Simulation summary

| crystal | space group | case | theory | remark | substitutional energy [eV] |
|---|---|---|---|---|---|
| CsRb<sub>3</sub>K<sub>2</sub>As<sub>2</sub> | #156 | substitutional germanium on the arsenic site (GeAs) (next to 1 Cs, 3 K and 7 Rb), 1 in 8 | BLYP+D3(BJ) | doubtful: it includes the strain energy of another functional's geometry | 2.05 |
| Ba2MgAg3Sn4 | C222 | Al substituting for Sn (site 1 of 3), 1 in 12 | GGA-PBEsol | - | 0.38 |
| MgGaAlSe<sub>2</sub>Te<sub>2</sub> | #1 | substitutional bromine on the selenium site (BrSe) (site 1 of 2), 1 in 10 | r²SCAN+D3(BJ) | doubtful: it includes the strain energy of another functional's geometry | 0.88 |
| Sc<sub>4</sub>As<sub>3</sub>Se | #65 | substitutional iodine on the selenium site (ISe), 1 in 4 | HSE06 hybrid DFT | - | 2.47 |
| sillimanite (Al<sub>2</sub>SiO<sub>5</sub>) | - | substitutional platinum on the aluminum site (PtAl) (6-fold site), 1 in 8 | r2SCAN meta-GGA | - | 8.65 |
| NbRh<sub>5</sub>Si | #123 | substitutional iridium on the rhodium site (IrRh) (11-fold site), 1 in 20 | HSE06 hybrid DFT | doubtful: it includes the strain energy of another functional's geometry | 0.12 |
| ScSi<sub>2</sub> | #15 | substitutional hafnium on the scandium site (HfSc), 1 in 16 | PET-MAD-S 1.6 (machine-learned potential) | - | -0.10 |
| ScCd<sub>3</sub>InO<sub>6</sub> | #160 | substitutional zinc on the indium site (ZnIn), 1 in 4 | SevenNet-l3i5+D3(BJ) (machine-learned potential) | - | 2.01 |
| L12 TiRh<sub>3</sub> | - | substitutional magnesium on the rhodium site (MgRh), 1 in 24 | HSE06 hybrid DFT | - | 0.67 |
| TaW<sub>3</sub>Se<sub>6</sub>Te<sub>2</sub> | #156 | substitutional phosphorus on the selenium site (PSe) (site 6 of 6), 1 in 18 | r²SCAN+D3(BJ) | - | 1.17 |
| BaPd3Ga2 | P6/mmm | Cd substituting for Ga, 1 in 12 | r²SCAN+SOC | doubtful: it includes the strain energy of another functional's geometry | 0.64 |
| BaLa<sub>2</sub>ZnS<sub>5</sub> | #140 | substitutional yttrium on the lanthanum site (YLa), 1 in 8 | vdW-DF2 | doubtful: it includes the strain energy of another functional's geometry | 0.61 |
| Ba2YZrO6 | C2/m | Cl substituting for O (5-fold site), 1 in 18 | SevenNet-0 (machine-learned potential) | - | -0.31 |
| MgB<sub>7</sub> | #12 | substitutional nitrogen on the boron site (NB) (site 2 of 5), 1 in 56 | PET-OMat-S (machine-learned potential) | - | -0.46 |
| Ca<sub>3</sub>MoO<sub>6</sub> | #148 | substitutional vanadium on the molybdenum site (site 2 of 2), 1 in 4 | r2SCAN meta-GGA | - | 1.64 |
| trirutile-type MgBi<sub>2</sub>O<sub>6</sub> | - | substitutional iron on the bismuth site (FeBi), 1 in 8 | vdW-DF2 | doubtful: it includes the strain energy of another functional's geometry | -0.12 |
| β-GaS | - | substitutional silicon on the gallium site (SiGa), 1 in 16 | rMS-RPBEl | doubtful: it includes the strain energy of another functional's geometry | 1.83 |
| Cu2ZnGeTe4 | I-42m | Pd substituting for Cu, 1 in 10 | GGA-PBEsol | - | 0.17 |
| Cu2ZnAlTe4 | I-42m, No. 121 | sulfur on the tellurium site, 1 of 16 replaced | r2SCAN meta-GGA | - | -0.63 |
| vacancy-ordered double perovskite Cs<sub>2</sub>TeBr<sub>6</sub> | - | substitutional selenium on the bromine site (SeBr), 1 in 24 | PET-OMat-S (machine-learned potential) | - | 1.90 |
| GeSi<sub>11</sub>C<sub>2</sub> | #160 | substitutional nitrogen on the carbon site (NC) (site 1 of 2), 1 in 6 | GGA-PBEsol | - | -1.48 |
| CaRuNiSi<sub>2</sub> | #119 | substitutional zirconium on the calcium site (ZrCa), 1 in 5 | r2SCAN meta-GGA | - | -0.14 |
| Sr<sub>2</sub>ZrAlO<sub>6</sub> | #225 | substitutional hafnium on the zirconium site (HfZr), 1 in 4 | GGA-PBEsol | - | -0.24 |
| Ti5Ta3C4 | R3m | Hf substituting for Ti (site 1 of 3), 1 in 20 | GGA-PBEsol | - | 0.20 |